r2SCAN predicts that Na2LiWO3F3 in R3 (remark: doubtful: the cell and its end members may not have kept one structure) has an enthalpy of mixing ΔH_mix from the R3 end members Na3WO3F3 and Li3WO3F3 of 8.654 meV per atom.